{"formula": "W7Cr6", "sg": "R-3m", "xc": "HISS", "theoretical bandgap energy [eV]": 0.00}
{"formula": "MgSc3In2", "sg": "P4/mmm", "xc": "DFT-LDA", "theoretical bandgap energy [eV]": 0.00}
{"formula": "PuAs", "sg": "Fm-3m", "xc": "DFT (PBEsol)", "theoretical bandgap energy [eV]": 0.00}
{"formula": "MgZr2N3", "sg": "Pnma", "xc": "HSE06 hybrid DFT", "theoretical bandgap energy [eV]": 0.00}